Simulation summary

- Ti2Mn3Au (P63/mmc): PBEsol (remark: without LO-TO splitting) top optical phonon 347 cm-1
- Sr2CoSbO6 (I4/m): PET-OMat-S (machine-learned potential) (remark: not the ground state; without LO-TO splitting) top optical phonon 727 cm-1